{"compound": "MgHgZn2Te4", "space_group": "P-4m2", "system": "-2.25% uniaxial strain along [100], other dimensions held", "method": "hybrid DFT (HSE06)", "calculated band-gap energy [eV]": 1.5}
{"compound": "ordered Al0.625Ga0.375Te0.5Se0.5", "system": "sheet, +1.6% in-plane biaxial strain", "method": "HSE06@PBE", "calculated band-gap energy [eV]": 2.1}
{"compound": "PbSnSe2", "space_group": "R-3m, no. 166", "system": "uniaxial ε_[11-20] = +3.6%, ε⊥ = 0", "method": "DFT (PBEsol)", "calculated band-gap energy [eV]": 0.0}
{"compound": "MgZn2N2", "space_group": "P-3m1, no. 164", "method": "HSE06+D3(BJ)", "calculated band-gap energy [eV]": 1.3}
{"compound": "ordered Ge0.5Si2.5N4", "space_group": "Pm, no. 6", "system": "+2.4% (010) biaxial strain, out-of-plane dimension fixed", "method": "HSE06@PBE", "calculated band-gap energy [eV]": 5.0}
{"compound": "TaNbGa6", "space_group": "P4/mmm", "system": "+3% biaxial strain in the (001) plane", "method": "DFT (PBEsol)", "calculated band-gap energy [eV]": 0.0}
{"compound": "NbMo2WSe8", "space_group": "Pmm2, no. 25", "system": "biaxially strained by -0.75% in the (010) plane", "method": "r2SCAN+D3(BJ)", "calculated band-gap energy [eV]": 0.0}
{"compound": "CsGeBrI2", "space_group": "Pmm2, no. 25", "method": "DFT (r2SCAN)", "calculated band-gap energy [eV]": 0.7}
{"compound": "Zr2Mo2C3Si", "space_group": "P63mc, no. 186", "system": "uniaxial ε_[1-100] = +1.5%, ε⊥ = 0", "method": "DFT (PBEsol)", "calculated band-gap energy [eV]": 0.0}
{"compound": "AlBN2", "space_group": "P3m1, no. 156", "system": "biaxially strained by +1.5% in the (0001) plane", "method": "DFT (PBEsol)", "calculated band-gap energy [eV]": 3.7}
{"compound": "TaNb2CN2", "space_group": "C2/m, no. 12", "method": "DFT (PBE)", "calculated band-gap energy [eV]": 0.0}
{"compound": "RuCo", "space_group": "R-3m, no. 166", "system": "+2.25% shear, axes [11-20] and [0001]", "method": "DFT (PBEsol)", "remark": "not the ground state", "calculated band-gap energy [eV]": 0.0}
{"compound": "K3CrF7", "space_group": "P4/mbm", "system": "spins alternating (100) planes", "method": "hybrid DFT (HSE06)", "calculated band-gap energy [eV]": 2.2}
{"compound": "cinnabar-type mercuric selenide", "space_group": "P3221, no. 154", "method": "DFT (LDA)", "calculated band-gap energy [eV]": 0.5, "observed": "HgSe (F-43m): band gap 0.0 eV (zero-gap material)"}
{"compound": "InBN2", "space_group": "Pmn21, no. 31", "method": "PBE0@PBE", "calculated band-gap energy [eV]": 2.9}
{"compound": "Ge2C3", "space_group": "R3m, no. 160", "method": "r2SCAN+rVV10", "calculated band-gap energy [eV]": 0.0}
{"compound": "antimony(III) telluride (Sb2Te3)", "system": "sheet", "method": "HSE06@PBE", "calculated band-gap energy [eV]": 1.1}
{"compound": "Cd4Mg2SeS5", "space_group": "P3m1", "method": "GLLB-SC", "calculated band-gap energy [eV]": 2.2}
{"compound": "cubic perovskite BiAlO3", "space_group": "Pm-3m", "system": "at 2.5 GPa", "method": "PBE0@PBE", "calculated band-gap energy [eV]": 3.6}
{"compound": "ordered Sn0.125Si0.375Ge0.5", "space_group": "Pmm2, no. 25", "system": "biaxially strained by +2% in the (001) plane", "method": "PBE0@PBE", "remark": "doubtful: the step to a band edge, which was taken from another method's bands, may not hold here", "calculated band-gap energy [eV]": 1.2}
{"compound": "SnZnS2", "space_group": "R3m, no. 160", "system": "+2.4% (0001) biaxial strain, out-of-plane dimension fixed", "method": "HSE06@PBE", "calculated band-gap energy [eV]": 1.3}
{"compound": "Zr2TiSiO8", "space_group": "I-4m2, no. 119", "method": "hybrid DFT (HSE06)", "calculated band-gap energy [eV]": 5.2}
{"compound": "PbSiC2", "space_group": "P3m1, no. 156", "system": "-3% (0001) biaxial strain, out-of-plane dimension fixed", "method": "HSE06@PBE", "calculated band-gap energy [eV]": 1.3}
{"compound": "barium tin oxide (BaSnO3)", "space_group": "Imma, no. 74", "system": "Imma symmetry before relaxation", "method": "DFT (r2SCAN)", "calculated band-gap energy [eV]": 1.7, "observed": "BaSnO3 (perovskite, Pm-3m): band gap 3.1 eV"}